Computed values

Task: estimate the r2SCAN+rVV10 result for K2Pb2USe6 (C2/m).
Answer: average Bader volume per K atom 22.3 Å³, average Bader volume per Pb atom 26.0 Å³, average Bader volume per U atom 18.9 Å³ and average Bader volume per Se atom 38.4 Å³